MgV4O10 (Amm2), at 300 K
functional: r2SCAN+U
median heat-carrier speed in the most thermally conductive direction: 2.5 km s⁻¹
median lifetime of heat-carrying phonons along the direction of highest thermal conductivity: 1.4 ps

Sr₄MgFe₂O₆S₂ (P4̄m2), at 600 K
functional: r2SCAN
median heat-carrier speed in the most thermally conductive direction: 2.2 km s⁻¹
median lifetime of heat-carrying phonons along the direction of highest thermal conductivity: 2.9 ps